Simulation summary

[rev-vdW-DF2//r2SCAN+rVV10] bare TiN(100), tricarbonyl(2,3-dimethylbutadiene)ruthenium adsorbed on a full inhibitor layer of butylphosphonic acid (bound by BuPO3H2 → PC4H10O3* + ½ H2; 5.6 per nm²), less one molecule per cell,, 1.78 nm² cell (remark: not checked against measurements; its electronic state is in doubt): adsorption energy for molecular (undissociated) adsorption, negative if favorable = -0.47 eV
[ωB97M-V/SMD//B3LYP-D4] second intermediate in the aqueous cleavage of the Si-As bond of Si(OH)3-AsH2 (a cluster model of arsenic-doped silicon) by HF, 3 further explicit waters, etchant at 1 mol/L, associative path; at this point: with the bond broken and a new group on the center: partial charge on the central Si from IAO population analysis = 2.00 e, IAO partial charge of the leaving arsenic atom = -0.62 e, Wiberg bond order (WBO) of the new silicon–fluorine bond = 0.62
[PBE0-D3(BJ)/SMD//B3LYP-D4] splitting of the B–O bond of B(OH)2-OSi(OH)3 (a molecular model of borosilicate glass) on reaction with NH3 in water, 3 further explicit waters, etchant at 1 mol/L, associative path (remark: this method missed its lab check): ΔG‡ at 25 °C (maximum rise in G from the reactants or any prior minimum) = 90.9 kJ mol⁻¹, log10(k_Eyring/s⁻¹) per bond at 25 °C with 1 mol/L etchant = -3.1
[r2SCAN + a Boltzmann size-effect model] In3 Ni2 (space group No. 164), (10-10) top surface, current along [-12-10], single crystal with fully diffuse surfaces (remark: not checked against measurements; its bulk resistivity comes from a calculation that missed its lab check): ρ(295 K) of a square wire, w = h = 5 nm = 31.2 μΩ-cm, ρ(295 K) of a square wire, w = h = 10 nm = 18.8 μΩ-cm, ρ(295 K) of a square wire, w = h = 20 nm = 12.4 μΩ-cm
[PBE0-D3(BJ)//ωB97X-D3(BJ)] gas-phase reaction NH3 + Si(CH3)(OSiH3)3 → CH4 + Si(NH2)(OSiH3)3, second reactant: a molecular model of a methyl; surface modeled: a low-k organosilicate (remark: not checked against measurements): enthalpy of reaction at 298 K = -58.7 kJ mol⁻¹
[RPBE-D3//r2SCAN+rVV10] SiH2(NHtBu)2 adsorbed on bare α-Al2O3(0001), coverage 0.73 per nm², intact (remark: not checked against measurements; partly dissociated, with a bond stretched by over 18%; a bond of the surface opens): E_ads (negative for stable adsorption) = -3.07 eV
[PBEsol] rutile GeO2 (space group P42/mnm), In on Ge's site, charge -1: indium–oxygen distance for the 6 closest oxygen neighbors = 2.07 Å, In–O bond-stretching force constant (6 nearest O neighbours) = 9.8 eV/Å²
[r2SCAN] BeO (space group P63mc), slip by 1/3[1-100] on (0001), in the glide set, under 3% compressive strain along the plane's normal, counting the work against that constant stress (remark: not checked against measurements): γ_usf with in-plane atomic positions held fixed and relaxation along the plane normal = 1917 mJ/m², fractional slip displacement at the energy maximum, relaxed only along the plane normal = 0.5, maximum restoring stress, relaxation along the plane normal only = 38.86 GPa, generalized stacking fault energy (GSFE) at the end of the slip path, relaxed only normal to the fault plane = 98.6 mJ/m²
[rev-vdW-DF2] NbF5* → NbF4* + F* on the Si-terminated NbSi2(10-12) surface: Nb-F bond length in the transition state (breaking bond) = 2.71 Å, imaginary frequency of the transition state (magnitude, rigid slab) = 59 cm-1, net atomic Bader charges summed over the adsorbate in the transition state = -2.00 e, ΔZPE‡ (forward) = -0.01 eV
[PBEsol] ZrO2:(Ga,Ta) in the polar Pca2₁ phase, on 3.12% and 3.12% of cation sites respectively, stress-free, one quasi-random Zr30GaTaO64 cell, single domain, axis 1 the long one and 3 along the polarization as counted from fluorite (remark: not checked against measurements): 33 component of the piezoelectric strain tensor d = -2.5 pm/V, 31 component of the piezoelectric strain tensor d = -3.7 pm/V, 32 component of the piezoelectric strain tensor d = -3.1 pm/V, 15 component of the piezoelectric strain tensor d = -4.0 pm/V, 24 component of the piezoelectric strain tensor d = 10.7 pm/V, thin-film piezoelectric coefficient d33,f along c, substrate-clamped = -4.58 pm/V
[rev-vdW-DF2] reaction Co(CH3CH(CH3)NCHCNCH(CH3)CH3)(iPr-dad)* → Co(iPr-dad)* + CH3CH(CH3)NCHCNCH(CH3)CH3* on Si-terminated CoSi2(111), iPr-dad: 1,4-diisopropyl-1,4-diazabutadiene (remark: this method missed its lab check; close to its periodic image, so may depend on the cell's size; the barrier may be too low, as DFT didn't follow the whole path; the barrier may be far too high, as the path may not begin at the reactant's lowest pose; DFT didn't follow the whole path): activation energy from the adsorbed reactant = 0.77 eV
[HSE06 on r2SCAN+rVV10 geometries] anatase TiO2 with 2 Dy for Ti and 1 O vacancy in 8 formula units, lowest arrangement found, stress-free, space group P1 (remark: not checked against measurements; the anatase cell is probably only metastable; the anatase cell is partly reconstructed; 4f levels left out): computed bandgap energy = 4.47 eV
[r2SCAN+rVV10] coincidence interface of B20 CoSi(001) with Ti-terminated TiN(111), matched at 6:15 surface cells, rotated by 0°, TiN strained by 1.5% and -2.4% (remark: not checked against measurements; an idealized interface; the interface was relaxed in a higher electronic state; its electronic or magnetic state is unsure): work of cleaving inside the CoSi, leaving its interfacial layer attached = 3.73 J m⁻²
[ωB97M-V//ωB97X-D3(BJ)] removal of a neutral NCO fragment from WF5(NCO)⁺ in vacuum to leave WF5⁺ (remark: not checked against measurements): dissociation energy D_0 = 1.48 eV
[LAK on r2SCAN geometries] a-InGaZnO (In:Ga:Zn = 1:1:4), Zn atom (bonded to 4 O; 3.63 Å from the defect) at an O vacancy holding one H (charge -1; as H on metal; the missing O was bonded to 4 Zn; nearest metals Zn at 1.1 Å, Zn at 1.6 Å, Zn at 2.2 Å, Zn at 3.2 Å and Zn at 3.3 Å) (remark: such values missed their lab check; a learned potential made the glass; metals trap two of the electrons, and in HSE06 such forms are almost never as stable as charge +1; includes a lasting rearrangement of the glass): nuclear quadrupole coupling constant C_Q of ⁶⁷Zn = -20.8 MHz
[PBEsol on HSE06 geometries] diamond cubic elemental silicon, H interstitial adjacent to substitutional Pd (H_i–Pd_Si), charge 0, spin 1/2, about C1 symmetry, nucleus: Si with 1 H at 1.70 Å, 3 Si at 2.32 to 2.37 Å and 1 Pd at 2.44 Å, 4.04 Å from the atom with the most spin: Voronoi spin population of the atom = 0.074 electrons